Calculated properties

HISS predicts that CuNiO2 (space group I4122) (+2% (100) biaxial strain) has a DOS near E_F (about ±0.2 eV) of 0.323 states/eV per atom, an energy relative to the unstrained structure of 4.913 meV/atom and a mean biaxial stress (tension positive) of 4.251 GPa. r2SCAN+rVV10 predicts that TiMnTe4 (space group C2/m) has a DOS near E_F (about ±0.2 eV) of 0.402 states/eV per atom, a spin polarisation of the electronic states near the Fermi level of 56.69 % and a largest single-site spin moment (m_max) of 3.695 μB. WC predicts that L12 TiAl3 (space group Pm-3m) (+1.5% biaxial strain in the (001) plane, other dimensions held) has a DOS near E_F (about ±0.2 eV) of 0.607 states/eV per atom, a Fermi-surface average of v_F of 5.126 10⁵ m/s, an energy relative to the unstrained structure of 5.586 meV/atom and a mean biaxial stress (tension positive) of 3.712 GPa. r2SCAN-L predicts that MoPdGe2Si2 (space group R-3m) has a DOS near E_F (about ±0.2 eV) of 0.540 states/eV per atom. BLYP predicts that La3LuIn4 (space group P4/mmm) has a DOS near E_F (about ±0.2 eV) of 0.624 states/eV per atom. TM gives CrHgO2 (space group R-3m) (fixed CrZnO2 cell) a DOS near E_F (about ±0.2 eV) of 0.305 states/eV per atom, a Fermi-surface average of v_F of 3.610 10⁵ m/s, a spin polarisation of the electronic states near the Fermi level of 59.51 % and a largest single-site spin moment (m_max) of 2.609 μB. r²SCAN predicts that AgAu3Pb (space group C2/c) (remark: doubtful: it relaxed to a cell whose proportions differ from the given one's by over 8%) has a DOS near E_F (about ±0.2 eV) of 0.253 states/eV per atom. HSE gives PtAg2Au2 (space group Cm) a DOS near E_F (about ±0.2 eV) of 0.248 states/eV per atom. HSE12+SOC gives Mo2Co (space group I4/mcm) a DOS near E_F (about ±0.2 eV) of 0.555 states/eV per atom. r²SCAN predicts that KReF6 (space group Fm-3m) (uniaxially strained by +3% along [110]) (remark: doubtful: the average over energy may be far from the value at the Fermi level itself, and can even change the other way) has a DOS near E_F (about ±0.2 eV) of 1.023 states/eV per atom. GGA-PBEsol gives Lu2Mn2O3Se2 (space group I4/mmm) (remark: not the ground state) a DOS near E_F (about ±0.2 eV) of 0.251 states/eV per atom, a spin polarisation of the electronic states near the Fermi level of -15.49 %, a G_VRH of 37.90 GPa, a modulus of elasticity (Hill average) of 99.83 GPa, an elastic constant C11 of 217.7 GPa and an elastic constant C12 of 70.21 GPa. r²SCAN gives Li3CoC4 (space group Immm) a DOS near E_F (about ±0.2 eV) of 0.105 states/eV per atom, a spin polarisation of the electronic states near the Fermi level of -13.82 %, a G_VRH of 51.03 GPa, a modulus of elasticity (Hill average) of 124.0 GPa, a largest single-site spin moment (m_max) of 0.421 μB and a VRH Poisson's ratio of 0.214.